Simulation summary

| crystal | space group | case | functional | remark | result |
|---|---|---|---|---|---|
| Ti2BiSb3 | No. 42 | +1% biaxial strain in the (001) plane | r2SCAN meta-GGA | - | volume 22.6 Å³/atom |
| BaCu2As2 | No. 129 | on the lattice of BaCu2Sb2 | r2SCAN meta-GGA | - | calculated band gap 0.00 eV |
| TiNi2Ga | P4/mmm | - | HSEsol | - | lowest optical phonon at the zone centre (negative if imaginary) 145.2 cm⁻¹ |
| CsPbInBr5Cl | No. 1 | - | AM05 | - | mean electron mass 1.02 m_e |
| Sr4IrAg3 | No. 166 | - | r2SCAN meta-GGA | - | bulk modulus 38 GPa |
| ScPt2Ga | No. 123 | - | rMS-RPBEl | - | volume 16.3 Å³/atom |
| Mn3Fe3PtCo | No. 99 | +1.5% biaxial strain in the (001) plane | PBEsol+DMFT | - | largest lasting moment of a d shell in the paramagnet 1.395 μB; largest instantaneous moment of a d shell 2.362 μB; mass enhancement of the quasiparticles 2.721 |
| TiSi2O6 | No. 5 | +5.4% shear strain between [001] and [010] | DFT (PBEsol) | - | hole mass (harmonic mean over directions) 2.345 m_e; energy relative to the unstrained cell 2.863 meV/atom; shear stress 1.219 GPa |
| BeHg3S4 | No. 215 | - | vdW-DF2 | without LO-TO splitting | top optical phonon 396 cm-1 |
| RhPt3 | No. 59 | - | MS-B86bl | - | density of states within about 0.2 eV of the Fermi level 1.898 states/eV per atom |
| BaAl2B2O7 | No. 63 | - | r2SCAN-L | - | hole mass (harmonic mean over directions) 2.566 m_e |
| Cs3AlF6 | No. 225 | - | MS2 | doubtful: it includes the strain energy of another functional's geometry | energy of formation -3.17 eV/atom |
| ZrTi2PdNi3P4 | No. 6 | +1.5% biaxial strain in the (001) plane | DFT (PBEsol) | - | volume 14.1 Å³/atom |
| C4S6 | No. 14 | at 6 GPa | DFT-LDA | - | mean electron mass 0.80 m_e |
| TiSiGe | Amm2 | +0.75% biaxial strain in the (010) plane | HISS | - | calculated band gap 0.00 eV |
| Mn2Co2Al7 | No. 12 | -2% biaxial strain in the (001) plane | r2SCAN meta-GGA | - | density of states within about 0.4 eV of the Fermi level 0.377 states/eV per atom; spin polarisation near the Fermi level -16.84 %; largest spin moment on one atom 2.546 μB; energy relative to the unstrained cell 9.923 meV/atom; mean in-plane stress, positive in tension -5.924 GPa |